The recoil ejection of H2O from the surface of a-InGaZnO<sub>4</sub> dosed with 6.0 HCl per nm², starting from the bare surface (kick along the outward normal to the group H2O as a whole, which has 1 O-Ga bond to the surface and whose O lies 1.87 Å below the highest atom, 1.16 nm² cell at 0 K, one trajectory after a recoil of 2.936 eV) was studied in r2SCAN molecular dynamics (remark: may be off, as the trajectory didn't conserve energy well; a learned potential made the glass), where its H<sub>2</sub>O height at 10.3 fs relative to its initial position equals 0.55 Å, its H<sub>2</sub>O height at 20.8 fs relative to its initial position equals 1.00 Å, its H<sub>2</sub>O height at 35.8 fs relative to its initial position equals 1.50 Å, its H<sub>2</sub>O height at 55.3 fs relative to its initial position equals 2.00 Å, its H<sub>2</sub>O height at 80.8 fs relative to its initial position equals 2.51 Å and its H<sub>2</sub>O height at 110.8 fs relative to its initial position equals 3.02 Å. Within LAK on r2SCAN geometries, an O atom (bonded to 2 In and 2 Zn; 3.45 Å from the defect) at an O vacancy holding one H (charge +1; as H on metal; the missing O was bonded to 1 In and 3 Zn; nearest metals In at 1.8 Å, Zn at 2.1 Å, Zn at 2.3 Å, Zn at 3.1 Å and Zn at 3.3 Å) in amorphous In-Zn oxide (In:Zn = 1:1) (remark: such values missed their lab check; a learned potential made the glass; includes a lasting rearrangement of the glass) is found to have a ¹⁷O NMR quadrupolar coupling parameter C_Q of 2.57 MHz. a single Ag adatom at a B step (with a triangular microfacet) of Ti(0001) was studied in DFT (PBEsol) (remark: the same calculation in r2SCAN+rVV10 missed its lab check on metal adatoms), where its adatom binding energy at the foot of the step, relative to the free atom (negative if bound) equals -3.516 eV. N<sub>2</sub>H<sub>4</sub>(ads) on Rh(100) was studied in detailed balance with unit sticking on r2SCAN+rVV10//rev-vdW-DF2 (remark: the same calculation in rev-vdW-DF2 missed its lab check on binding energies), where its log10 of the desorption rate constant in s⁻¹ at 200 °C equals -2.2, its log10 of the desorption rate constant in s⁻¹ at 300 °C equals 1.1 and its log10 of the desorption rate constant in s⁻¹ at 400 °C equals 3.4. Within r2SCAN meta-GGA, a substitutional platinum impurity at the magnesium site in B1 MgO (charge +2, atom: O with 1 Pt at 2.05 Å and 5 Mg at 2.14 to 2.23 Å, 2.0 Å from the defect) is found to have a ground-state Bader charge of O of -1.38 e and a change in O Bader charge relative to the perfect crystal of 0.29 e. Within r2SCAN+rVV10//rev-vdW-DF2, the reaction CHCHCHCHCHCH* → CHCHCHCHCHC* + H* on Pt(111) (remark: the same calculation in rev-vdW-DF2 missed its lab check) is found to have a reaction barrier measured from the adsorbed reactant of 0.65 eV. The reaction Ta-N-H* + TiCl4 → Ta-N-TiCl3* + HCl (next cycle's ligand exchange; following N-H* + TaCl5 → N-TaCl4* + HCl and then N-TaCl4* + NH3 → N-TaCl3(NH2)* + HCl and then N-TaCl3(NH2)* + NH3 → N-TaCl2(NH2)2* + HCl and then N-TaCl2(NH2)2* + NH3 → N-TaCl(NH2)3* + HCl and then N-TaCl(NH2)3* + NH3 → N-Ta(NH2)4* + HCl; the grafted Ta is bonded to one NH of the surface) on β-Si<sub>3</sub>N<sub>4</sub>(0001) surface with 6.0 NH<sub>2</sub>/nm² and 6.0 NH/nm² (1.50 nm² cell) was studied in r2SCAN+rVV10, where its calculated band gap of the thin slab before the reaction step (surface states included) equals 3.38 eV and its calculated band gap of the thin slab after the reaction step (surface states included, any gas-phase product removed) equals 1.48 eV. Within HSE06 hybrid DFT, the complex formed by a substitutional sulfur impurity at the oxygen site and a substitutional gallium impurity at the silicon site in α-quartz SiO<sub>2</sub> (P3<sub>2</sub>21) (charge 0, spin 1/2, about C1 symmetry, nucleus: O with 2 Si at 1.59 to 1.62 Å, 3.02 Å from the atom with the most spin) is found to have an isotropic ¹⁷O hyperfine constant A<sub>iso</sub> of -2.71 MHz, a ¹⁷O dipolar hyperfine coupling T (A∥ = a<sub>iso</sub> + 2T) of -4.72 MHz, a nuclear quadrupole coupling constant of ¹⁷O of -5.34 MHz, an asymmetry of the EFG tensor of 0.28, an integrated spin magnetization in the atom's Voronoi volume of 0.026 electrons and a N<sub>s</sub>↑ − N<sub>s</sub>↓ in the atom's PAW sphere of 0.001 electrons. A C atom (in C2H5; bonded to 3 H and C, and to Ta of the surface) of reacted GaEt3 (split into C2H5Ga (on Ta), C2H5 (on Ta), C2H4 (on Ta) and H (on Ta)) on clean (110) surface of tantalum (coverage 0.81 per nm²) was studied in PBEsol ΔSCF on r2SCAN+rVV10 geometries (remark: not checked against measurements; other products may be lower), where its ΔBE (C 1s, adsorbate-free surface WF added) vs. C bonded to 3 H and C in TEGa gas equals -0.25 eV. The band of the umbrella of CH3 bonded to N (one mode per cell) at the reacting site after the step Ge-H* + Hf(NEtMe)4 → Ge-NEtMe* + HfH(NEtMe)3 on Ge(100)-(2×1), with one H on each dimer atom (1.3 nm² cell) was studied in DFT (PBEsol) (remark: the product may have lower forms), where its harmonic wavenumber equals 1371 cm-1. Within rev-vdW-DF2, the band of the Al-O stretch of OH bonded to Al (2 modes per cell) at the reacting site after the step O-H* + HfCl4 → O-HfCl3* + HCl on AlN(10-10), with one OH on each top Al and one H on each top N (0.9 nm² cell) (remark: the product may have lower forms) is found to have a mean length of the bonds involved in the stretch of 1.738 Å. Within r2SCAN on r2SCAN+rVV10 geometries, a surface Hf atom (bonded to 6 O, and to O of the adsorbate; 2.0 Å below the adsorbate-free surface's top heavy atom) beside intact adsorbed Mo(CO)6 on hydroxylated (-111) surface of monoclinic HfO<sub>2</sub> (2.3 terminal OH/nm², 2.3 bridging OH/nm², 2.3 H<sub>2</sub>O/nm²) (coverage 0.76 per nm²) is found to have a Bader charge on Hf in the ground state of 2.66 e and a Hf Bader charge (core-hole state, incl. hole charge) of 2.81 e. A substitutional zirconium impurity at the aluminum site in ordered AlSb<sub>0.5</sub>As<sub>0.5</sub> (P-4m2) (an ordered alloy) was studied in DD-RSH-CAM (remark: this method missed its lab check on levels), where its E<sub>ZPL</sub> (hole capture, initial charge 0) equals 0.97 eV, its E<sub>rel</sub> (h⁺ capture at q = 0) equals 0.15 eV, its mean phonon energy E<sub>ph</sub> for capture of a hole by the 0 charge state equals 28 meV, its Huang–Rhys factor (lower bound) for hole capture in the 0 charge state equals 5.3, its classical barrier for nonradiative hole capture in charge state 0 equals 1.15 eV and its emission peak energy for radiative hole capture in charge state 0 equals 0.82 eV. A C atom (bonded to 4 Si at 1.87 to 1.89 Å; 3.2 Å from the defect's centre; 3.7 Å into the 4H-SiC from the interface) at a C vacancy (charge 0; 5.6 Å into the 4H-SiC from the interface) in a stack of SiO2 on 4H-SiC(1-100) was studied in PBEsol ΔSCF on HSE06 geometries (remark: atoms' shifts narrowly missed their lab check; one small model of the interface), where its C 1s CLS vs. the mean BE inside defect-free 4H-SiC equals -0.11 eV, its C 1s initial-state shift with respect to the average binding energy in the interior of the 4H-SiC without the defect equals -0.04 eV and its final-state contribution to the C 1s core-level shift relative to the mean line inside defect-free 4H-SiC equals -0.07 eV. Within r2SCAN meta-GGA, the Σ5 (001) twist grain boundary in CsCl-type IrAl (remark: not checked against measurements) is found to have a work of separation of the perfect crystal along the grain boundary planes of 6.39 J/m². O<sub>3</sub>* → O<sub>2</sub>* + O* on Ir(111) with 2.5 Me-amd per nm² (1.61 nm² cell, Me-amd: N,N'-dimethylacetamidinate) was studied in RPBE//rev-vdW-DF2 (remark: no saddle was found on the path), where its highest energy on the proposed pathway, relative to the vapour-phase reactant equals -2.04 eV. Zn on Si's site in 3C-SiC (F-43m) (3C polytype, charge 0, spin 1, about C3v symmetry, nucleus: C with 3 Si at 1.85 to 1.87 Å and 1 Zn at 2.09 Å, with the most spin, mean of 3 alike) was studied in r2SCAN on HSE06 geometries (remark: in a test radical the isotropic part was over 25% off the all-electron value), where its A<sub>iso</sub>(¹³C) equals 29.6 MHz and its ¹³C anisotropic hyperfine parameter b (A∥ = a + 2b) equals 16.9 MHz. Cu6Sn5 (C2/c) (η′-phase structure, axes b < c < a, β = 98°, in shear on (100) along [010], other stresses relaxed) was studied in r2SCAN meta-GGA, where its strain energy at 1.4% shear strain equals 0.5 meV atom⁻¹, its strain energy at 3.5% shear strain equals 2.7 meV atom⁻¹, its strain energy at 7% shear strain equals 10.9 meV atom⁻¹, its strain energy at 10.5% shear strain equals 24.4 meV atom⁻¹, its strain energy at 14% shear strain equals 43.1 meV atom⁻¹ and its strain energy at 17.5% shear strain equals 65.4 meV atom⁻¹. the reaction AlH2(hfac)* → AlH2* + hfac* on Al/Cu-terminated θ-CuAl2(101) (hfac: hexafluoroacetylacetonate) was studied in harmonic transition-state theory on optB88-vdW//rev-vdW-DF2 (remark: the same calculation in rev-vdW-DF2 missed its lab check on barriers; the saddle has no imaginary mode on a rigid slab; the surface itself rearranges; the barrier may be too low, as DFT didn't follow the whole path; DFT didn't follow the whole path), where its log10 of the rate constant of the forward reaction in s⁻¹ at 200 °C equals -0.9, its log10 of the rate constant of the forward reaction in s⁻¹ at 300 °C equals 1.6, its log10 of the rate constant of the forward reaction in s⁻¹ at 400 °C equals 3.3 and its log10 of the reaction probability per gas-surface collision at 300 °C equals 0.0. Within PBEsol on r2SCAN geometries, one impact of a neutral 15 eV Ar atom on clean Cu(111) dosed with 9.1 Cl atoms per nm² (incident along the normal, on a line that passes 0.84 Å from Cl 1.6 Å above the top and 0.17 Å from Cu 0.4 Å below the top, slab at 0 K) (remark: not checked against measurements; the adsorbed layer starts crowded, so much of this may come from its strain's release; a longer run might end differently; one trajectory, not a mean) is found to have an E<sub>final</sub> − E<sub>initial</sub> (relaxed slab + outgoing species at rest vs. untouched slab + free projectile) of -1.85 eV. The complex formed by a substitutional selenium impurity at the sulfur site and a substitutional nitrogen impurity at the sulfur site in 2H-MoS<sub>2</sub> (2H polytype, at the measured lattice, charge 0, C1 symmetry, local vibrational mode: the 3rd highest of 4) was studied in DFT (PBEsol), where its harmonic wavenumber equals 554 cm-1. Within r2SCAN meta-GGA, an O atom (bonded to 4 In; 2.94 Å from the defect) at an O vacancy (charge +2; the missing O was bonded to 2 In and 2 Zn; nearest metals Zn at 2.1 Å, In at 2.2 Å, In at 2.6 Å, Zn at 2.8 Å and Zn at 3.1 Å) in amorphous In-Ga-Zn-O (In:Ga:Zn = 5:1:6) (remark: such values missed their lab check; a learned potential made the glass) is found to have a ¹⁷O NMR quadrupolar coupling parameter C_Q of 4.59 MHz and an asymmetry η<sub>Q</sub> of the quadrupole coupling tensor of 0.78. Within r2SCAN meta-GGA, interstitial copper in alpha-Al<sub>2</sub>O<sub>3</sub> (R-3c) (net spin 1 μB at charge 0 and 0 μB at charge -1, in a metastable form at charge -1) (remark: one charge is never the lowest (negative U); from an extrapolated curve; such values missed their lab check) is found to have a ΔE<sub>rel</sub> at q = -1, initial geometry q = 0 of 1.21 eV and a Huang–Rhys factor in charge state -1, starting from the geometry of charge state 0 of 34. Within r2SCAN+rVV10//rev-vdW-DF2, the elementary step TiCl<sub>4</sub>(ads) + H(ads) → TiCl<sub>3</sub>(ads) + HCl(ads) on Al-terminated Al<sub>3</sub>Ti(110) at a precoverage of 17.1 H nm⁻² (1.4 nm² cell) (remark: the same calculation in rev-vdW-DF2 missed its lab check on clean surfaces' barriers; the barrier may be far too high, as the path may not begin at the reactant's lowest pose; the surface itself rearranges; the layer rearranges into a higher form than its reference, and a lower one may exist; the search may have missed a lower arrangement of the layer; it binds differently on the clean surface) is found to have a ΔE<sub>TS</sub> relative to the clean surface (gas-phase reference for both) of 1.72 eV.